1. monoclinic HfO2 (P21/c), Sr on Hf's site next to W on Hf's site, charge +1, spin 1/2, about C1 symmetry, nucleus: O with 1 O at 2.07 Å and 4 Hf at 2.21 to 2.49 Å, 2.07 Å from the atom with the most spin: r2SCAN on HSE06 geometries (remark: this charge is never the stable one) ¹⁷O nuclear quadrupole coupling e²Qq/h -6.28 MHz, spin-up minus spin-down electron count in the atom's Voronoi cell 0.431 electrons